* gas-phase reaction SiH(CH3)3 → Si(CH3)2 + CH4: ωB97M(2)//PBE0-D3(BJ) (remark: the same calculation in ωB97M-V missed its lab check on main-group barriers) ΔH‡_298 (single step) 322.5 kJ/mol
* a-SiCN:H (21 at.% H, Si46N32C26H28), reaction Si-C + NH3 → Si-NH2 + H-C of one molecule with one Si-C bond, mean over 3 typical bonds: r²SCAN+rVV10 (remark: barely checked against measurements; the glass is a bond-switching model; this glass's gap and easiest reactions may be those of defects; probably about 0.2 eV too low, to judge by coupled cluster on molecules; many such bonds gave no path; at some sites a higher saddle may lie on the way; at some sites it includes the molecule's move from another atom, where it may react more easily) activation energy Ea from the lowest-energy pre-reaction state at the bond 1.76 eV
* HfCl4 adsorbed on bare TiN(100), coverage 0.86 per nm², intact: vdW-DF2 (remark: the same calculation in r2SCAN+rVV10 missed its lab check) Ead (negative values indicate attraction to the surface) -2.63 eV
* GaP, Zn_i, charge +2, no free-carrier scattering, 1e20 defects/cm³: r²SCAN + T-matrix and Boltzmann transport (remark: this method missed its lab check on dopants that give free carriers; the defect's scattering is probably a little low) κL at 200 K 55.8 W/m-K, κL at 400 K 30.4 W/m-K, κL at 600 K 21.8 W/m-K
* reaction Rh(acac)(CO)2(g) + 3/2 N2H4(g) → Rh(s) + 3 HCN(g) + 4 CO(g) + 5 H2(g), acac: acetylacetonate: rev-vdW-DF2 (remark: this method missed its lab check, putting depositions too far uphill) ZPE-uncorrected reaction energy (electronic energies only) 8.06 eV, reaction free energy at 200 °C with each gas at 1 bar 0.18 eV, reaction free energy at 300 °C with each gas at 1 bar -1.14 eV, reaction free energy at 400 °C with each gas at 1 bar -2.47 eV
* product complex of the gas-phase reaction Si(CH3)3(N(CH3)2) + Si(OCH3)(OSiH3)3 → Si(CH3)3(OCH3) + Si(OSiH3)3(N(CH3)2), singlet; second reactant: a molecular model of a methoxy group; surface modeled: silica: PBE0-D3(BJ)//ωB97X-D3(BJ) (remark: not checked against measurements) enthalpy change from the free reactants at 298 K -33.5 kJ/mol
* a-InGaZnO4 model prepared by cooling at 270 K/ps, O atom (bonded to 1 In, 1 Ga and 2 Zn; 1.99 Å from the defect) at an O vacancy (charge +2; the missing O was bonded to 1 In and 2 Ga; nearest metals Ga at 1.6 Å, Ga at 2.1 Å, In at 2.3 Å, In at 3.3 Å and Zn at 3.6 Å): HSE06 on r²SCAN geometries (remark: such values missed their lab check; a learned potential made the glass; includes a lasting rearrangement of the glass) electric quadrupole coupling constant C_Q of the O-17 nucleus -3.05 MHz
* interstitial H near the interface of amorphous Al2O3 on amorphous InGa3Zn2O8, 0.6 Å into the amorphous InGa3Zn2O8 from interface 1, bonded to 1 O at charge +1, bonded to 1 Ga + 1 Zn at charge -1: r2SCAN (remark: one site in one model; one charge is only metastable; its depth differs with its charge; the same calculation in HSE06 missed its lab check) trap energy ET − EV for the +1/-1 transition, with respect to the a-InGa3Zn2O8 valence band 2.91 eV
* Si_2O≡Si dangling bond near the Si(001)/Al2O3 interface, 0.6 Å into the Si from interface 1, the upper (001) face of Si against Al2O3, total charge 0, reaction: Si• + H2 → Si-H + H: HSE06 + transition-state theory with a kT/h prefactor (remark: one path at one site in one model; the released atom ends up bonded, not free; may include a change elsewhere in the stack; this method missed its lab check) order of magnitude, log10(k/s⁻¹), of the forward rate with zero-point vibrational energy correction at 125 °C 3.2, order of magnitude, log10(k/s⁻¹), of the forward rate with zero-point vibrational energy correction at 400 °C 7.4
* Hf3Au2Al (Fd-3m), r2SCAN structure: r2SCAN mean Fermi velocity vF 2.46 ×10⁵ m/s
* MgO, Pt_Mg, in its lowest form at each charge: r2SCAN (remark: the supercell may bias an open shell's anisotropy; not checked against measurements) formation energy sensitivity to equibiaxial tensile strain in the (001) plane for the defect with charge 0, ∂E_form/∂ε -112 meV/%, strain derivative of the defect formation energy under uniaxial tension along [110], charge state 0 -53 meV/%
* amorphous indium gallium zinc oxide with an atomic ratio of In:Ga:Zn = 1:3:2, O atom (bonded to 2 Ga and 1 Zn; 3.35 Å from the defect) at an O vacancy (charge +2; the missing O was bonded to 1 Ga and 2 Zn; nearest metals Zn at 2.4 Å, Zn at 2.6 Å, Ga at 2.8 Å, Ga at 3.4 Å and Ga at 3.4 Å): LAK on r²SCAN geometries (remark: such values missed their lab check; a learned potential made the glass) electric quadrupole coupling constant C_Q of the O-17 nucleus 4.41 MHz
* monoclinic HfO2, H_i–Si_Hf, charge 0, spin 1/2, about C1 symmetry, nucleus: O with 1 H at 1.00 Å and 3 Hf at 2.16 to 2.23 Å, 2.89 Å from the atom with the most spin: HSE06 (remark: this charge is never the stable one) isotropic ¹⁷O HFCC -70.3 MHz, ¹⁷O axial hyperfine parameter b with A∥ = a + 2b -15.4 MHz, eQV_zz/h at the ¹⁷O nucleus -5.50 MHz, asymmetry of the EFG tensor 0.03, Voronoi spin population of the atom 0.086 electrons, local s-channel spin population (PAW-sphere projection) 0.008 electrons
* single Mo adatom on Co(0001) with 0.25 ML Ti substituted into the top layer: RPBE (remark: the added element's arrangement is assumed) d_min(adatom–Co) at the saddle point of the lowest-energy hopping path 2.12 Å, perpendicular height at the transition state for the most favourable hop, referenced to the clean surface's highest atom 1.48 Å, Bader charge at the saddle point for the most favorable hop 0.03 e, absolute Hirshfeld spin moment of the adatom at the saddle point of the easiest hop 0.06 μ_B
* the gas-phase reaction TeMe(iPr) → TeMe + iPr: a collision-limit estimate on CCSD(T)//PBE0-D3(BJ) (remark: not checked against measurements; spin-orbit coupling is treated only roughly) upper-bound log10 k(p→∞) at 200 °C, with k in s⁻¹ -4.3, upper-bound log10 k(p→∞) at 300 °C, with k in s⁻¹ -0.3, upper-bound log10 k(p→∞) at 400 °C, with k in s⁻¹ 2.5
* ZrO2 (amorphous), reaction Zr-O + H2 → Zr-H + H-O of one molecule with one Zr-O bond, at one 2.12 Å bond picked as typical, with the attacked Zr bonded to 7 O, and the leaving O to 3 Zr at angles of 107° and 108° to the bond: rev-vdW-DF2 on r²SCAN+rVV10 geometries (remark: barely checked against measurements; a learned potential made the glass; other bonds change too; probably about 0.2 eV too low, to judge by coupled cluster on molecules; the search is unsure in glasses with a metal; the attacked bond doesn't fully break) ETS (vs. free gas + empty glass) 2.34 eV, activation energy Ea from the lowest-energy pre-reaction state at the bond 1.04 eV